{"compound": "β-GaNaO₂", "system": "O vacancy, 4a position (0.04, 0.59, 0.36), optimal growth conditions for forming this defect", "method": "r²SCAN with HSE06 band edges", "remark": "further charges may be stable", "formation energy (charge +2, Fermi level at VBM) [eV]": -3.66, "formation energy (charge +1, Fermi level at VBM) [eV]": -1.44, "formation energy (charge 0, Fermi level at VBM) [eV]": 0.54}
{"compound": "GaInZnO₄", "space_group": "R3m", "system": "Au substituting for Zn, at the defect's most favorable μ limit", "method": "r²SCAN with HSE06 band edges", "formation energy (charge +3, Fermi level at VBM) [eV]": 1.13, "formation energy (charge +2, Fermi level at VBM) [eV]": 0.16, "formation energy (charge +1, Fermi level at VBM) [eV]": 0.85, "formation energy (charge 0, Fermi level at VBM) [eV]": 2.89, "formation energy (charge -1, Fermi level at VBM) [eV]": 5.32}
{"compound": "Al₂Ag₂Te₃S", "space_group": "C2", "system": "F substituting for S, at the defect's most favorable μ limit", "method": "r²SCAN+rVV10 with HSE06 band edges", "formation energy (charge +1, Fermi level at VBM) [eV]": 0.90, "formation energy (charge 0, Fermi level at VBM) [eV]": 2.41, "formation energy (charge -1, Fermi level at VBM) [eV]": 3.00}
{"compound": "ordered Mg₀.₅Cd₀.₅Te", "space_group": "I4̄2d", "system": "Dy substituting for Cd, at the defect's most favorable μ limit", "method": "r²SCAN+rVV10 with HSE06 band edges", "formation energy (charge +1, Fermi level at VBM) [eV]": -0.24, "formation energy (charge -1, Fermi level at VBM) [eV]": 4.27, "formation energy (charge -2, Fermi level at VBM) [eV]": 7.63}